DFT results

formula; space group; system; theory; calculated bandgap [eV]
SnHfSi2O8; Immm; -; HSEsol; 4.35
GaLiCl4; C2/m; nanosheet, N = 3 layers; DFT (r2SCAN); 3.80
CaKCO3F; P-6m2; (11-20) slab, slab thickness = 7.7 Å; WC; 4.22
ordered TiNiGe0.5Si0.5; P2_1/m; -; DFT (r2SCAN); 0.00